Q: What does PBEsol (partly with r2SCAN force constants) + T-matrix and Boltzmann transport give for the point defect Li_C in 4H-SiC (4H polytype, C k site, charge state +3, off-site Li resembling an interstitial-vacancy pair, free-carrier scattering neglected, defect concentration 1×10²⁰ cm⁻³, directionally averaged) (remark: the same calculation in r2SCAN missed its lab check on dopants that give free carriers; the defect's scattering is probably a little low; from a small supercell, whose images affect the defect strongly)?
A: The κ_L reduction at 300 K is 64 % and the defect contribution to the thermal resistivity at 300 K is 4.1 m K/kW.